Computed values

When Hf4MnPd3 (P4/mmm, no. 123) is calculated with DFT-r2SCAN, the B0 is 164 GPa.

When RhPd2Pt2 (C2/m, no. 12) is calculated with DFT (LDA), the DOS within ~0.2 eV of EF is 1.911 states/eV per atom.

We ran DFT-HSE06 on W6Fe7 (R-3m) and found that its magnetic moment is 1.45 Bohr magnetons per atom.

We ran LAK on Hf3ZrO8 (R-3m, no. 166) and found that its directionally averaged hole effective mass (harmonic mean) is 0.719 m0.

When HfZr3Co4Pd4In4 (P-43m, no. 215) is calculated with DFT-r2SCAN, the ρ_calc is 9.673 g/cc, the mean nearest-neighbour distance is 2.789 Å, the a-axis lattice constant is 6.463 Å and the mean distance d_avg of the 8 nearest atoms from the Pd site is 2.799 Å.

When Mo2NbGe2 (P4/mbm, no. 127) is calculated with SevenNet-l3i5 (machine-learned potential) (remark: without LO-TO splitting), the highest Γ-point phonon frequency is 240 cm-1.

We ran DFT-r2SCAN on FePdCu2 (I-4m2) (spins up-up-down) and found that its magnetic moment is 0.31 Bohr magnetons per atom.

When Pt3Al (Cmmm) is calculated with DFT-r2SCAN, the calculated band gap is 0.00 eV.